Calculated properties

1. amorphous ternary oxide containing indium and zinc in a mole ratio of 1 to 1, In atom (bonded to 5 O at 2.02 to 2.18 Å), quenched structure 1, no defects: r²SCAN with semicore states (remark: such values missed their lab check, which had only other elements; a learned potential made the glass) ¹¹⁵In nuclear quadrupole coupling constant (C_Q) 166 MHz